* gaseous Ti(NMe2)4(py), py: pyridine: PBE0-D3(BJ) permanent dipole moment 4.19 D, highest occupied molecular orbital (HOMO) energy -5.12 eV, calculated E_gap (HOMO-LUMO) 3.81 eV, zero-point vibrational energy (ZPVE) 1094.7 kJ/mol, S° at T = 298 K 702 J/(mol K), calculated harmonic wavenumber of the strongest IR absorption band 2944 cm^-1
* Si(100)-(2×1), with one F on each dimer atom, Hf atom (in Cl3Hf; bonded to 3 Cl, and to 3 F of the surface) of reacted HfCl4 (split into Cl3FHf (with F from the slab, on F) and Cl (on Si)), coverage 0.85 per nm²: PBEsol ΔSCF on r²SCAN+rVV10 geometries (remark: its lab check passed, but had no case like this; its calibration, in a metal, may not carry over; other products may be lower; less sure for a transition metal in a compound) Hf 4f7/2 core-electron binding energy (CEBE) from the adsorbate-free substrate's vacuum level on a scale anchored to one measured line 22.97 eV
* amorphous indium-zinc oxide (1:2 In:Zn), O atom (bonded to 2 In and 1 Zn; to 2 In and 2 Zn without the defect; 3.46 Å from the defect) at an O vacancy holding one H (charge +1; as H on metal; the missing O was bonded to 1 In and 2 Zn; nearest metals Zn at 1.9 Å, In at 2.0 Å, Zn at 2.0 Å, In at 3.2 Å and Zn at 3.3 Å): r²SCAN (remark: such values missed their lab check; a learned potential made the glass) ¹⁷O QCC (C_Q) 5.46 MHz, asymmetry parameter of the nuclear quadrupole interaction 0.88
* Mo(NH2)(CO)4* dissociation to Mo(NH)(CO)4* and H* on the Mo/N termination of β-Mo2N(001): r²SCAN+rVV10//rev-vdW-DF2 (remark: this method puts whole depositions too far uphill) reaction energy relative to isolated adsorbed species, without coadsorbate interactions 0.01 eV
* the reaction COH* → CO* + H* on Al/Sc-terminated Al3Sc(111): harmonic transition-state theory on r²SCAN+rVV10//rev-vdW-DF2 (remark: the same calculation in rev-vdW-DF2 missed its lab check on barriers) log₁₀ of the forward rate constant kf (s⁻¹) at 200 °C 8.0, log₁₀ of the forward rate constant kf (s⁻¹) at 300 °C 8.9, log₁₀ of the forward rate constant kf (s⁻¹) at 400 °C 9.6, log10 kb (s⁻¹ per site, unit coverages) at 300 °C -1.9
* Ge (germanium), complex of a nitrogen substitutional and a carbon substitutional (N_Ge–C_Ge), at the measured lattice, charge -1, atom: C with 3 Ge at 1.94 Å, part of the defect: r²SCAN ΔSCF (remark: such values missed their lab check; one k-point can split like atoms by about 0.3 eV) ΔEB(C 1s) relative to C_Ge (q = 0) -1.81 eV, C 1s initial-state CLS vs. C_Ge (q = 0) -1.77 eV, final-state screening term in ΔEB(C 1s) relative to C_Ge(q = 0) -0.04 eV
* reaction Co(tmeda)* → Co* + tmeda* on Si-terminated CoSi2(111) precovered with 16.1 Si per nm², 1.12 nm² cell, tmeda: tetramethylethylenediamine: RPBE//rev-vdW-DF2 (remark: this method puts whole depositions too far uphill) reaction energy relative to isolated adsorbed species, without coadsorbate interactions 0.88 eV
* Si2N2O (amorphous), reaction Si-N + H2O → Si-OH + H-N of one molecule with one Si-N bond, for a single 1.87 Å bond selected for a low-lying final state, target Si attached to 1 O and 3 N, leaving N 3-fold coordinated by Si at 89° and 153° to the bond: r²SCAN+rVV10 (remark: this method missed its lab check on reaction energies; a learned potential made the glass) overall reaction energy from the free gas molecule and guest-free glass to the product (negative if downhill) -1.98 eV
* aqueous cleavage of the Si-C bond of Si(OH)3-CH2OH (a cluster model of a low-k film, as made or after a plasma) by F⁻, plus 3 explicit H2O, etchant conc. 1 M, proceeding associatively: ωB97M-V/SMD//B3LYP-D4 (remark: this method missed its lab check) gas-phase ΔEel part of the activation Gibbs energy at 25 °C -21.0 kJ/mol, continuum solvation contribution to the Gibbs energy of activation at 25 °C 87.6 kJ/mol, contribution of the zero-point energy change to the free energy of activation at 25 °C 10.2 kJ/mol, thermal enthalpy correction to ΔG‡ (excluding ZPE) at 25 °C -6.7 kJ/mol, −TΔS‡ at 25 °C 69.3 kJ/mol
* a-InGaZnO (In:Ga:Zn = 2:1:1), In atom (bonded to 5 O; 3.48 Å from the defect) at an O vacancy (charge +2; the missing O was bonded to 3 In; nearest metals In at 2.2 Å, In at 2.5 Å, Ga at 2.7 Å, Zn at 2.7 Å and Zn at 2.8 Å): r²SCAN (remark: not checked against measurements; a learned potential made the glass; includes a lasting rearrangement of the glass; without the cell's charged background, about 0.2 eV higher per unit of positive charge; with the core hole its sign may differ) initial-state contribution to the In 1s binding energy shift from the average over In atoms in the defect-free film 0.67 eV, defect-induced initial-state shift in the In 1s binding energy of the same atom 0.42 eV
* a-SiBCN (8 at.% H, Si28B24N54C8H10 supercell), reaction Si-C + H2 → Si-H + H-C of one molecule with one Si-C bond, for one 1.82 Å bond between the attacked Si (bound to 3 N, 1 C) and the leaving C (bound to 1 B, 2 Si, at 106° and 133° to the bond), selected for a low-energy transition state: PBE0-D3(BJ) on r²SCAN+rVV10 geometries (remark: the glass is a bond-switching model; this glass's gap and easiest reactions may be those of defects) calculated zone-center band gap of the bare supercell before adding the molecule 3.95 eV, calculated Γ–Γ gap of the periodic cell at the reactant-complex geometry 3.96 eV
* wurtzite ZnO with Mg on 16.7% of the cation sites, (0001) film at +2% biaxial strain, one quasi-random Zn40Mg8O48 cell, single domain: r²SCAN+rVV10 (remark: not checked against measurements) piezoelectric tensor component e33 1.74 C/m2, piezoelectric tensor component e31 -0.54 C/m2, piezoelectric tensor component e15 -0.42 C/m2, substrate-clamped piezoelectric coefficient (e31,f) -1.68 C/m2
* Ta substituting for one Si atom in the top layer of the Co/Si-terminated CoSi(100) surface: rev-vdW-DF2 (remark: this method missed its lab check on pure metals) energy of the impurity at this site relative to the same kind of site 4.4 Å deep (negative means more stable here) -0.12 eV
* reaction SiH2OC(CH3)(CHC(CH3)(O))* → acac* + SiH2* on Ni/Si-terminated NiSi(010) (axes b < a < c), acac: acetylacetonate: optB88-vdW//rev-vdW-DF2 (remark: not checked against measurements) reaction energy relative to isolated adsorbed species, without coadsorbate interactions -0.51 eV
* a-InGaZnO (In:Ga:Zn = 1:3:2), O atom (neighbours Zn at 1.96 Å (which has 5 O), Zn at 2.05 Å (5 O), Zn at 2.05 Å (5 O), In at 2.11 Å (6 O)), no defects, quench #3: r²SCAN (remark: not checked against measurements; a learned potential made the glass) initial-state contribution to the O 1s binding energy shift from the average over O atoms in the defect-free film -0.28 eV
* gas-phase dissociation Zr(OMe)4(CO) → Zr(OMe)3(CO) + OCH3: ωB97M-V//ωB97X-D3(BJ) (remark: not checked against measurements) BDE(0 K) 4.43 eV
* gaseous MoO(SiH2ClO)ClF2: ωB97X-D3(BJ) total dipole moment 3.17 D
* TiAl (titanium aluminide) (space group P4/mmm), F bound to the Ti vacancy, F with 4 Ti neighbors, one Al vacates its site to form the antisite Al_Ti: PBEsol on rescaled r²SCAN geometries (remark: not checked against measurements; run without spin, though r2SCAN would give the crystal moments) interstitial F–vacancy binding energy without zero-point correction (positive = attractive) 1.14 eV, F–vacancy binding energy (relative to interstitial F, positive for attraction, with r2SCAN ZPE correction) 1.15 eV
* Si-rich a-SiN:H with 13 at.% H (Si52N56H16 model), reaction Si-Si + HF → Si-F + H-Si of one molecule with one Si-Si bond, at one 2.56 Å bond picked for a low transition state, with the attacked Si bonded to 1 H, 2 N and 1 Si, and the leaving Si to 1 N and 3 Si at angles of 89°, 118° and 126° to the bond, at the transition state: r²SCAN+rVV10 (remark: the glass is a bond-switching model; other bonds change too; the highest of 4 saddles; a higher saddle may lie on the way) magnitude of the imaginary frequency with all other glass atoms fixed 606 cm^-1, separation between the attacked Si and the departing Si 2.52 Å, Si···F separation of the attacked centre and the guest molecule's F 3.53 Å, distance d(F–H) between the molecule's F and the H being transferred 1.12 Å, distance between the leaving Si and the transferred H 1.89 Å
* a-InGaZnO4, O atom (bonded to 1 In, 2 Ga and 1 Zn at 1.88 to 2.18 Å), no defects, quench #7: r²SCAN (remark: such values missed their lab check; a learned potential made the glass) ¹⁷O QCC (C_Q) -3.16 MHz, asymmetry parameter of the nuclear quadrupole interaction 0.28
* the gas-phase dissociative electron attachment e⁻ + Hhfac → CF3CCHC(O)CF3⁻ + OH, parent molecule: hexafluoroacetylacetone (enol): r²SCAN-D4//ωB97X-D3(BJ) (remark: not checked against measurements) thermochemical threshold at 0 K 2.21 eV
* germanium (space group Fd-3m) substitutionally doped with phosphorus to 2.0×10²⁰ atoms/cm³ (0.463 atomic percent), periodically doped with neutral impurities, r2SCAN cell parameters from before doping, excluding SOC, CB edge read at the L point: TASK on r²SCAN geometries (remark: the same calculation in HSE06 missed its lab check; the band edge that is followed isn't the host's outermost in this method) calculated doping-induced change in the separation of the host-like conduction and valence band edges -0.019 eV
* amorphous SiO2 with 4.1 OH per nm², bis(cyclopentadienyl)ruthenium adsorbed on a full inhibitor layer of acetic acid (bound by AcOH + OH* → C2H3O2* + H2O; 3.4 per nm²), 1.45 nm² cell: transition-state theory on optB88-vdW//r²SCAN+rVV10 (remark: not checked against measurements; one patch of a glass that a learned potential made; the slab has a lower form; with estimated vibrations) Arrhenius activation energy for molecular desorption (250 °C) 0.75 eV, log10 of the rate constant for non-dissociative desorption in s⁻¹ at 150 °C 7.3, log10 of the rate constant for non-dissociative desorption in s⁻¹ at 250 °C 9.1, log10 of the rate constant for non-dissociative desorption in s⁻¹ at 350 °C 10.2
* bare β-Ga2O3(010), O atom (in C5HF6O2; bonded to C, and to Ga of the surface) of reacted hexafluoroacetylacetone (enol) (split into C5HF6O2 (on Ga and O) and H (on O)), coverage 0.73 per nm²: r²SCAN ΔSCF on r²SCAN+rVV10 geometries (remark: its lab check passed, but had no case like this; the surface is metastable, as it has a lower form; other products may be lower) O 1s core-electron binding energy (CEBE) from the adsorbate-free substrate's vacuum level on a scale anchored to one measured line 537.44 eV, O 1s binding energy shift relative to the substrate peak 1.10 eV, initial-state contribution to the O 1s core-level shift relative to the substrate peak 0.34 eV, final-state term of ΔEB(O 1s) relative to the substrate peak 0.76 eV
* dissociative electron ionisation of an isolated TaCl(OH) molecule into TaCl⁺, neutral OH and 2 outgoing electrons: B2GP-PLYP-D3(BJ)//ωB97X-D3(BJ) (remark: not checked against measurements; a ground state's spin is unsure) thermochemical threshold at 0 K 13.10 eV
* a-InGaZnO (In:Ga:Zn = 3:1:1), Ga atom (bonded to 4 O at 1.81 to 1.87 Å), no defects, quench #2: HSE06 on r²SCAN geometries (remark: such values missed their lab check; a learned potential made the glass) nuclear quadrupole coupling constant C_Q of ⁷¹Ga -21.4 MHz
* CHCHCCH2O adsorbed on the Ru(10-15) surface: r²SCAN+rVV10//rev-vdW-DF2 (remark: the same calculation in rev-vdW-DF2 missed its lab check) formation energy (gas-phase references: CH4, H2O, H2) 3.19 eV
* dissociative ionization of gas-phase SeCl2 by electron impact to give SeCl⁺ + Cl + 2e⁻: CCSD(T)//ωB97X-D3(BJ) (remark: not checked against measurements) thermochemical threshold at 0 K 11.76 eV
* electron-impact dissociative attachment of AsO(OH)2 gas forming As(OH)2 and O⁻: B2GP-PLYP-D3(BJ)//ωB97X-D3(BJ) (remark: not checked against measurements) thermochemical threshold at 0 K 2.10 eV
* a Si dangling bond (backed by two O and one Si) near the interface of SiO2 on Si(110), 1.4 Å into the amorphous SiO2 from interface 1, Fermi level at the VBM of Si, against H2 molecules: r²SCAN (remark: one site in one model; not checked against measurements) E_f from the H-passivated site, q = +1 1.21 eV, E_f from the H-passivated site, q = 0 1.50 eV, E_f from the H-passivated site, q = -1 2.75 eV
* near-interface regular Zn–O bond, a-HfO2 on a-InGaZnO4, 0.4 Å into the amorphous HfO2 from interface 1, total charge 0, reaction: among the atoms of Zn-O + HF, a step that breaks Ga-O, Ga-O, Zn-O, Zn-O, O-H, Hf-O and Hf-O and forms Zn-O, O-H and Hf-O: r²SCAN + harmonic transition-state theory (remark: one path at one site in one model; a more direct path may be much lower; more than one step, with one saddle converged; only H's modes are counted, with one too many at the saddle; no tunnelling; not checked against measurements) H/D KIE for the forward step at 125 °C 1.9, H/D KIE for the forward step at 400 °C 1.4, hydrogen-to-deuterium isotope effect on the backward reaction rate at 125 °C 1.9, hydrogen-to-deuterium isotope effect on the backward reaction rate at 400 °C 1.4
* gaseous AsMe2(NEtMe): PBE0-D3(BJ) r_min(As–C), centre to ligand 1.957 Å, longest As-C bond length, centre to ligand 1.969 Å, d(As-N), centre to ligand 1.854 Å, intrinsic atomic orbital charge on the central As 0.68 e, q_Bader(As), central atom 1.11 e